{"compound": "Lu2ZnSe4", "space_group": "R-3m", "method": "r2SCAN meta-GGA", "V/N [Å³ per atom]": 25.8}
{"compound": "Cu3MoAsSe3", "space_group": "R3m", "method": "r2SCAN meta-GGA", "V/N [Å³ per atom]": 21.8}